Calculated properties

Crystal; Case; Method; Remark; Result
As dangling bond (backed by two Ga and one As) with O in place of the As near the interface of Al2O3 on As-terminated GaAs(001); 1.2 Å into GaAs from its As-terminated (001) underside, which forms interface 2 with Al2O3; r2SCAN; "one site in one model; the defect moves or rebonds away from this site; a nearby site is lower; a lower state of another sort isn't counted; includes a wider rearrangement of the stack; the same calculation in HSE06 missed its lab check"; ε(+1/0) − E_VBM, GaAs 0.10 eV
interstitial H near the HfO2/GaAs(110) interface; 5.4 Å into the amorphous HfO2 from interface 1, the upper (110) face of GaAs against HfO2, bonded to 1 O at charge +1, bonded to 2 Hf at charge -1; HISS; "one site in one model; one charge is only metastable; the H stays a proton, with its electrons on the stack's own atoms; the same calculation in HSE06 missed its lab check"; "ε(+1/0) − E_VBM, GaAs 1.76 eV; ε(0/-1) − E_VBM, GaAs -1.25 eV"